First-principles data

MgCr2O4 [Fd-3m], -2.4% uniaxial strain along [111] / BLYP (remark: not the ground state) / magnetic moment per atom 0.86 μB/atom
HfVS4 (hafnium vanadium sulfide) [No. 164], -2% biaxial strain in the (0001) plane / DFT-PBE / magnetic moment per atom 0.17 μB/atom
CsLaFeTaO6 [No. 216] / DFT-r2SCAN / magnetic moment per atom 0.50 μB/atom
Fe-Co-Pd-Ni compound Fe2Co2PdNi3 [No. 25], +3% shear strain between [100] and [010] / DFT-PBEsol / magnetic moment per atom 1.38 μB/atom
Cu2NiSe3 [P-6m2] / rVV10 / magnetic moment per atom 0.10 μB/atom
Ga3V3As8 [P-6] / RPBE / magnetic moment per atom 0.07 μB/atom
FeBr2, sheet / rSCAN / magnetic moment per atom 1.33 μB/atom
L12 FeNi3 [No. 221], +1.5% uniaxial strain along [001], other dimensions held / DFT-PBEsol / magnetic moment per atom 1.20 μB/atom [lab value: unstrained Fe0.25Ni0.75 (Pm-3m): saturation moment per atom 1.22 μB (single crystal, 300 K, atomically ordered, volume magnetization)]
Co-Pt-Cu compound Co5Pt2Cu [No. 156], +1.5% biaxial strain in the (0001) plane, other dimensions held / DFT-PBEsol / magnetic moment per atom 1.12 μB/atom
La2FeAlO6 (lanthanum iron aluminum oxide) [No. 148], +0.5% biaxial strain in the (0001) plane / DFT-PBEsol (remark: doubtful) / magnetic moment per atom 0.10 μB/atom
FeCo2Ni3 [P4mm] / DFT-r2SCAN / magnetic moment per atom 1.42 μB/atom
copper(II) diselenite [No. 15], +1.5% biaxial strain in the (010) plane, other dimensions held / r²SCAN+D3(BJ) (remark: not the ground state; doubtful) / magnetic moment per atom 0.12 μB/atom